orthorhombic zirconium nickel silicide Zr$_{2}$NiSi$_{3}$ in Fmmm, #69 by GGA-PBEsol => volume per atom 15.6 Å3/atom
rhombohedral ordered Cd$_{0.75}$Zn$_{0.25}$S$_{0.5}$Te$_{0.5}$ in R3m, #160, +1% (0001) biaxial strain by r²SCAN => volume per atom 28.8 Å3/atom
Ga3InAs4 in P3m1 by r²SCAN => volume per atom 24.2 Å3/atom
monoclinic calcium scandium iron oxide Ca$_{2}$ScFe$_{3}$O$_{8}$ in Cm, #8 by GGA-PBEsol (remark: doubtful) => volume per atom 10.5 Å3/atom
hexagonal HfClI$_{3}$ in P6$_{3}$mc, #186 by PET-OMAD-S+D3(BJ) (machine-learned potential) => volume per atom 38.6 Å3/atom
Pt4GeSi in P4/mmm by r²SCAN => volume per atom 16.1 Å3/atom
trigonal LaPtSbO$_{6}$ in P$\bar{3}$1c, #163 by SevenNet-0 (machine-learned potential) => volume per atom 14.3 Å3/atom
hexagonal ordered GaSe$_{0.75}$S$_{0.25}$ in P6$_{3}$mc, #186, 6 GPa by rev-vdW-DF2 => volume per atom 21.2 Å3/atom
tetragonal ZrFeNi$_{6}$ intermetallic in P4/mmm, #123 by GGA-PBEsol => volume per atom 11.6 Å3/atom
monoclinic AsBi in C2/m, #12 by MS-B86bl => volume per atom 28.6 Å3/atom
trigonal chromium hafnium selenide Cr$_{4}$HfSe$_{8}$ in P$\bar{3}$m1, #164 by SevenNet-l3i5 (machine-learned potential) => volume per atom 21.3 Å3/atom
CoGaO3 in P63/mmc by MACE-MPA-0 (machine-learned potential) => volume per atom 10.5 Å3/atom